HSE06 on r²SCAN geometries gives bulk GaP (F-43m) in which 3.12% of the gallium sites are occupied by thallium (impurity density 7.7×10²⁰ cm⁻³) (neutral dopants on a regular lattice, r2SCAN cell of the dopant-free crystal, SOC off) (remark: not checked against measurements) an energy of the conduction valley at L relative to the band edge (undoped host) of 0.240 eV, a change on doping in the energy of the conduction valley at L relative to the band edge of -0.011 eV, an energy of the conduction valley at Γ relative to the band edge (undoped host) of 0.508 eV and a change on doping in the energy of the conduction valley at Γ relative to the band edge of -0.028 eV. HSE06 on r²SCAN geometries predicts that GaAs (F-43m) with Sc on 6.25% of the Ga sites (1.4×10²¹ cm⁻³) (periodic array of neutral dopants, at the undoped r2SCAN lattice, no spin-orbit coupling) (remark: not checked against measurements) has an energy of the conduction valley at L relative to the band edge (undoped host) of 0.414 eV and a change on doping in the energy of the conduction valley at L relative to the band edge of -0.090 eV.